DFT results

Compound	Symmetry	System	Method	Remark	Result
aqueous cleavage of the Si-O bond of Si(OH)2-O in the ring Si(OH)2O(SiH2O) (a cluster model of strained SiO2) by HF with H3O⁺	-	3 further explicit waters, etchant at 1 mol/L, its parts already together, associative path	ωB97M-V/C-PCM//B3LYP-D4	this method missed its lab check	Gibbs energy of the reactant complex relative to the separated reactants (25 °C) 30.0 kJ/mol; Gibbs energy of the first transition state relative to the separated reactants (Si-F forms and 2 H transfers, 25 °C) 38.5 kJ/mol; Gibbs energy of the intermediate relative to the separated reactants (adduct, 25 °C) -7.1 kJ/mol; Gibbs energy of the product complex relative to the separated reactants (25 °C) -101.1 kJ/mol
hexagonal wurtzite AlN with a cation-site Zn fraction of 8.33% and an anion-site O fraction of 8.33%	-	stress-free, one quasi-random Al44Zn4N44O4 cell	DFT (LDA)	not checked against measurements	lattice constant a 3.096 Å; lattice constant c 4.962 Å
porous organosilicate glass (SiCOH) with a CH3:Si ratio of 2:3 (Si27C18O45H54 model)	-	reaction Si-O + H2 → Si-H + H-O of one molecule with one Si-O bond, at one 1.62 Å bond picked for a low transition state, with the attacked Si bonded to 3 O and 1 C, and the leaving O to 2 Si at an angle of 136° to the bond, with the molecule beside it, before it reacts	r2SCAN+rVV10	the glass is a bond-switching model	Bader charge of the attacked Si 3.15 e; Bader charge of the leaving O -1.64 e; Bader charge of the molecule's attacking H -0.02 e; Bader charge of the transferred H 0.02 e
bare TiN(100)	-	full inhibitor layer of diethyl sulfide (bound by Et2S → C2H5S* + C2H5*), 1.78 nm² cell, 2.2 molecules per nm²	optB88-vdW//r2SCAN+rVV10	r2SCAN+rVV10 missed its lab check on layers' densities and losses	mean reaction energy per molecule -1.40 eV; reaction energy of putting back the most weakly held molecule -1.35 eV
magnesium at the Σ3 (110) twist boundary in body-centered cubic molybdenum	-	one solute atom per 0.84 nm²	RPBE	only its sign in r2SCAN was checked against measurements	Rice-Wang change in the work of separation per solute atom (negative if embrittling) (solute at its most stable site on either fracture surface) -1.25 eV
bare Ru(0001)	-	reaction Ti(NMe2)4 → Ti(NMe2)3* + NMe2* (Ti(NMe2)4 = tetrakis(dimethylamido)titanium) at a full inhibitor layer of acetylacetone (enol) (bound by Hacac → C5H7O2* + ½ H2; 2.5 per nm²), less one molecule per cell,, 1.57 nm² cell	rev-vdW-DF2//r2SCAN+rVV10	not checked against measurements; from a constrained structure, not a true saddle; the inhibitors move aside, over an unknown barrier	transition-state energy (relative to the separated reactants) 1.25 eV; activation barrier (from the adsorbed state) 2.02 eV; shift of the transition-state energy by the inhibitor (inhibited less uninhibited surface, each at its best site) 3.56 eV
gaseous WI5	-	name: tungsten pentaiodide	ωB97M-V without VV10//ωB97X-D3(BJ)	not checked against measurements	mean static electronic polarizability 34.0 Å³
conversion of cyclo[C(CH3)(SiCl2)CHCHCHCH]* to cyclo[C(CH3)(SiCl)CHCHCHCH]* + Cl* over PtSi(011) (Si-terminated, axes chosen so that b < a < c)	-	-	RPBE//rev-vdW-DF2	not checked against measurements; the surface itself rearranges	reaction energy (each species adsorbed separately) -0.32 eV
Al2O3 (amorphous, bare surface)	-	(dimethylamino)trimethylsilane adsorbed, 1.11 nm² cell, gas at 10 Pa	transition-state theory on r2SCAN+rVV10	one patch of a glass that a learned potential made	log10 of the equilibrium fractional coverage by the intact molecule, ignoring reactions (250 °C) 0.0
zinc-blende AlAs	F-43m	Mo on Al's site, charge +1, 2 unpaired electrons, no free-carrier scattering, 1e20 defects/cm³	HSE06 (partly with r2SCAN force constants) + T-matrix and Boltzmann transport	the same calculation in r2SCAN missed its lab check on dopants that give free carriers; the defect's scattering is probably a little low; leaves out scattering by the defect's spin or reorientation	lattice thermal conductivity at 300 K (free paths limited by boundaries to 20 nm) 7.25 W/(m K); lattice thermal conductivity at 300 K (free paths limited by boundaries to 100 nm) 15.3 W/(m K); lattice thermal conductivity at 300 K (free paths limited by boundaries to 1000 nm) 27.3 W/(m K)
amorphous InGaZnO4 (cooled at 270 K/ps)	-	In atom (bonded to 4 O; 3.61 Å from the defect) at an O vacancy holding one H (charge +1; as H on metal; the missing O was bonded to 2 In and 2 Zn; nearest metals Zn at 2.0 Å, Zn at 2.0 Å, In at 2.1 Å, Zn at 3.2 Å and Ga at 3.3 Å)	DFT (r2SCAN)	not checked against measurements; a learned potential made the glass; includes a lasting rearrangement of the glass; without the cell's charged background, about 0.2 eV higher per unit of positive charge; with the core hole its sign may differ	initial-state In 1s binding-energy shift (relative to its element's mean in the defect-free film) -0.02 eV; initial-state In 1s binding-energy shift (relative to the same atom without the defect) -0.14 eV
reaction TaH3Cp2* → TaH3(Cp)* + (Cp)* on Si-terminated TaSi2(10-12)	-	-	RPBE//rev-vdW-DF2	this method puts whole depositions too far uphill; the surface itself rearranges	reaction energy (each species adsorbed separately) -0.68 eV